With r²SCAN+SOC, we obtain for Al replacing Pt (4-fold site) in La2Pt3HfGe4 (P-4m2) (8.33% Al) a density of states N(E) averaged over approximately EF ± 0.4 eV of 0.343 states/eV per atom.
Calculations on AgCuAl (P21/m) with SOGGA (remark: doubtful: it includes the strain energy of another functional's geometry) yield a formation enthalpy of -0.1 eV/atom.
With LDA, we obtain for Au replacing Cu in Ti3Co2Cu3 (P-62m) (1 in 9) a density of states N(E) averaged over approximately EF ± 0.4 eV of 0.728 states/eV per atom.
Calculations on CaRhN (P4/mmm) with PBEsol yield a density of states N(E) averaged over approximately EF ± 0.2 eV of 0.443 states/eV per atom, a mean Fermi velocity ⟨vF⟩ of 6.277 10⁵ m/s, a modulus of rigidity (Hill average) of 52.37 GPa, a Young's modulus (Voigt–Reuss–Hill average) of 136.5 GPa, a c11 of 106.0 GPa and a c12 of 82.17 GPa.
With HSEsol, we obtain for a neutral La-on-Pd antisite defect (site 2 of 3) in La2Pd4Zn3In (P-4m2) (30-atom cell) a density of states N(E) averaged over approximately EF ± 0.4 eV of 0.538 states/eV per atom.
With PBEsol, we obtain for the (010) surface of MgHgZnS3 (Imm2) (8.0 Å film) an E_surf of 0.4 J/m².
With r²SCAN-L, we obtain for the (110) surface of In2GaAs3 (C2221) (17.0 Å film) (remark: doubtful: it includes the strain energy of another functional's geometry) an E_surf of 0.8 J/m².
With TM, we obtain for the HgIn4As4Se (11-20) surface (R3m) (8.6 Å film) a CBM depth below vacuum of 4.1 eV.
Calculations on the CaCu2GeSe4 (100) surface (I-42m) (9.1 Å film) with LDA yield an ionization potential of 4.8 eV.
Calculations on the (010) surface of SrCuMnTe3 (P21/m) (4.1 Å film) with PBEsol yield a density of states N(E) averaged over approximately EF ± 0.2 eV of 0.369 states/eV per atom, a spin polarisation near the Fermi level of 99.98 % and a largest atomic spin magnetic moment of 3.771 Bohr magnetons.
Calculations on a (100) film of Au3Ag8 (about 9 Å thick ({510} on the underlying cubic axes), with Pd for the outermost Ag) with LDA yield a vacuum work function of 4.8 eV.
Calculations on Hf4C2SbTe (P-6m2) with r²SCAN yield a density of states N(E) averaged over approximately EF ± 0.4 eV of 0.306 states/eV per atom.
With HSE06, we obtain for Au replacing Ni (6-fold site) in HfNiAl (P-62m) (1 in 9) (remark: doubtful: it includes the strain energy of another functional's geometry) a substitution energy of 0.9 eV.
With HSE06, we obtain for the K3CrH6 (110) surface (Fm-3m) (11.9 Å film) a magnetic moment per atom of 0.3 Bohr magnetons per atom.
Calculations on the AcOH (10-10) surface (R-3m) (3.6 Å film) with BEEF-vdW (remark: doubtful: it includes the strain energy of another functional's geometry) yield an E_surf of 0.9 J/m².
With r²SCAN+D4, we obtain for the chalcopyrite ZnSiSb2 (110) surface (10.7 Å film) a CBM depth below vacuum of 4.5 eV.
With r²SCAN, we obtain for Ni replacing Zn in Hf3ZnO (Cmcm) (1 in 6) a lattice parameter a of 3.350 Å, a b of 11.02 Å, a lattice constant c of 8.692 Å, a mean distance between the dopant and its 8 nearest neighbours of 2.733 Å and a change in cell volume per atom of -0.792 %.
Calculations on TaPtZn2 (P4mm) with PET-OMat-S (machine-learned potential) yield an average volume per atom of 15 Å^3/atom.
Calculations on a neutral Pd vacancy (site 1 of 2) in FePd3 (I4/mmm) (32-atom cell, Fe-rich) with r²SCAN (remark: doubtful: it includes the strain energy of another functional's geometry) yield an E_f of 0.9 eV.
Calculations on a thin (10-10)-oriented layer of Sc3Pt2 (about 12 Å thick, with Pd for the outermost Pt) with PBEsol yield a density of states N(E) averaged over approximately EF ± 0.2 eV of 0.845 states/eV per atom.
Calculations on the TaVWSi6 (010) surface (Fmm2) (11.9 Å film) with r²SCAN+D3(BJ)-ATM (remark: doubtful: it includes the strain energy of another functional's geometry) yield an E_surf of 2.5 J/m².
Calculations on Cu2In2Te3S (C2) with r²SCAN yield a formation enthalpy of -0.4 eV/atom.
Calculations on an atomically thin sheet of SbAsTe3 (C2/m) (2 layers) with HSE06+D3 yield a calculated band-gap energy of 0.7 eV.
With PBEsol, we obtain for CoPdCuSn (P3m1) a softest optical mode frequency at q = 0 (negative if unstable) of 116.9 cm-1.